Calculated properties

| formula | space group | case | functional | remark | result |
|---|---|---|---|---|---|
| Ca2YCu2Si2Se | R-3m | spin-orbit: if heavy | r2SCAN meta-GGA | - | phonon-limited resistivity at 300 K along the best direction 14.51 μΩ cm; ratio of the highest to the lowest resistivity by direction 672.78; phonon-limited resistivity at 77 K by Ziman's formula in r2SCAN, with any correction for spin-orbit coupling 2.71 μΩ cm; rise of the phonon-limited resistivity with temperature at 300 K in r2SCAN, with any correction for spin-orbit coupling 0.387 % per K; Drude lifetime of the electrons at 300 K in r2SCAN, with any correction for spin-orbit coupling 21.6 fs; plasma energy in r2SCAN, with any correction for spin-orbit coupling 3.22 eV |
| BiSbTe2Se2 | Cm | temperature: 600, bands: hse06, carriers: electrons, doping: 19 | AMSET without the carriers' screening of phonons (r2SCAN's bands fitted to HSE06's, with spin-orbit coupling) | - | Seebeck coefficient with 10¹⁹ electrons per cm³ at 600 K by AMSET -332 μV/K; peak power factor with electrons at 600 K by AMSET 14.5 μW/(cm K²); peak power factor with electrons at 600 K by AMSET along the best axis 20.5 μW/(cm K²); ratio of the best axis's peak power factor with electrons at 600 K by AMSET to the worst axis's at that doping 3.3; peak figure of merit with electrons at 600 K for an assumed lattice 0.62 |
| Sn2GeOsS4 | P1 | - | HSE06 hybrid DFT | - | calculated least direct gap 2.06 eV |
| Ti8C3N5 | R-3m | - | r2SCAN meta-GGA | - | volume 9.7 Å³ per atom |
| Mg2HfB6 | P6/mmm | - | r2SCAN meta-GGA | - | density 5.52 g/cm³; energy above competing phases 23 meV/atom; cohesive energy 5.67 eV/atom; states at Fermi level 0.18 per eV per atom |
| CuGe2O5 | Pmma | - | HSE06 hybrid DFT | - | calculated band gap 4.28 eV |
| Ba2HgS3 | Pnma | - | r2SCAN meta-GGA | - | magnetic moment 0.00 μB per atom |
| CuMoO4-III | P-1 | - | Boltzmann equation in the hybrid HSE06 | without scattering by spins | ratio of the best direction's lattice thermal conductivity to the worst's at 300 K by the Boltzmann equation in HSE06 4.35; lattice thermal conductivity in its worst direction at 300 K by the Boltzmann equation in HSE06 1.91 W/(m K); mean lattice thermal conductivity at 300 K by the Boltzmann equation in HSE06 5.66 W/(m K) |